Simulation summary

formula; space group; theory; result
BaTbMn2O6; Cmmm; r²SCAN+U; "Ba 5d partial density of states at the Fermi level per eV per Ba atom 0.003; Tb 5d partial density of states at the Fermi level per eV per Tb atom 0.009; Mn 3d partial density of states at the Fermi level per eV per Mn atom 0.31; O 2p partial density of states at the Fermi level per eV per O atom 0.075"
calcium lanthanum copper silicide (CaLaCuSi₃); Fmmm; r²SCAN; ΔE_f -0.69 eV/atom
Nb2AuIn; I4/mmm; r²SCAN; worst-axis ρ_0λ 18.8 ×10⁻¹⁶ Ω m²
potassium sodium copper hydride (KNa₂CuH₄); I-4; r²SCAN; conduction-band effective mass 0.82 m_0